DFT results

| crystal | symmetry | case | method | remark | result |
|---|---|---|---|---|---|
| Nb3TiC2Ge2 | P3m1 | - | r2SCAN | - | mean atomic volume 14 Å3/atom |
| Pb5S2SeTe2 | I4mm | under 4 GPa | r2SCAN | - | mean atomic volume 29 Å3/atom |
| orthorhombic Ni4B3 | - | under 9 GPa | r2SCAN | - | near-Fermi-level density of states (DOS, window half-width ≈ 0.4 eV) 0.316 states/eV per atom |
| Sr2UNiO6 | Fm-3m | - | r2SCAN | - | total magnetic moment per atom 0.2 μB per atom |
| MoRu2Ni | P4/mmm | - | PBEsol+DMFT | - | max. long-lived d moment (PM state) 0.120 μB; largest instantaneous d-shell magnetic moment 1.764 μB; quasiparticle mass enhancement 1.239 |
| MgZn4SSe4 | I-4m2 | - | PET-OMat-S (machine-learned potential) | - | single-crystal elastic constant C44 32.67 GPa; Poisson's ratio νH in the Hill approximation 0.303; aggregate compressional wave velocity VP 4.448 km s⁻¹; isotropic aggregate VS 2.362 km s⁻¹; Debye temperature from elastic constants 274.3 K |
| Sr2MgHg3 | Cm | - | LDA | - | mean atomic volume 25 Å3/atom |
| Sr2Zn4GeSi3 | P-4m2 | biaxially strained by +2% in the (001) plane, cell otherwise fixed | PBEsol+D3 | - | near-Fermi-level density of states (DOS, window half-width ≈ 0.2 eV) 0.235 states/eV per atom |
| SnI3Br | Pmn21 | - | PET-MAD-S 1.6+D3(BJ) (machine-learned potential) | without LO-TO splitting | highest optical phonon frequency at Γ 257 1/cm |
| C14H12Ag2F6N4S4 | P-1 | - | rVV10 | - | calculated VBM–CBM gap 1.5 eV |
| Mn3Pt5 | P2/m | ε_biax = +1% in the (001) plane | HSE06 | - | near-Fermi-level density of states (DOS, window half-width ≈ 0.4 eV) 0.362 states/eV per atom; maximum local spin moment 4.321 μB |
| C8H6N2O2Se4 | P-1 | ε_biax = +0.8% in the (100) plane | rVV10 | - | mean atomic volume 13 Å3/atom |
| CsAuSe2 | P4/mbm | at 0.5 GPa | HSE12 | - | calculated VBM–CBM gap 2.1 eV |
| ScSb3Se4Te2 | Cm | -1% axial strain in the [010] direction | r2SCAN+D3(BJ) | - | mean atomic volume 29 Å3/atom |
| MgInSnPb | P4mm | - | SevenNet-l3i5 (machine-learned potential) | doubtful: it relaxed to a cell whose proportions differ from the given one's by over 8%; without LO-TO splitting | highest optical phonon frequency at Γ 170 1/cm |
| MgPdGa | I4mm | - | MS0 | - | mean atomic volume 16 Å3/atom |
| MnFe3Al2 | Cmmm | - | PBEsol | - | near-Fermi-level density of states (DOS, window half-width ≈ 0.2 eV) 1.096 states/eV per atom; DOS spin polarization near EF 43.32 %; maximum local spin moment 1.697 μB |
| CrCu5P | P4/mmm | - | r2SCAN | not the ground state; doubtful: it includes the strain energy of another functional's geometry | E_f 0.1 eV per atom |
| TlOI | Pmmn | - | HSE06+D3(BJ) | - | mean atomic volume 25 Å3/atom |
| MgMnCu2N | P4/mmm | - | HSE06 | not the ground state | calculated VBM–CBM gap 0.0 eV |
| Ga6Al2P5Sb3 | R3m | - | r2SCAN | - | a 4.042 Å; lattice parameter c 79.58 Å; volumetric mass density 4.391 g/cm³; avg. NN distance rNN 2.414 Å; distance from phosphorus to the closest atom in its first coordination shell 2.349 Å; maximum first-shell P–neighbour separation r_max 2.444 Å |
| Ni5AlAs | P4/mmm | - | r2SCAN | - | a 3.616 Å; lattice parameter c 6.341 Å; volumetric mass density 7.918 g/cm³; avg. NN distance rNN 2.370 Å |
| VCo2Sn | Fm-3m | - | PBEsol | - | E_f -0.1 eV per atom |
| SiGe4 | R-3m | +2% biaxial strain in the (11-20) plane, other dimensions held | PBEsol | - | strain-induced change in total energy 9.201 meV atom⁻¹; average in-plane stress (tensile positive) 3.349 GPa |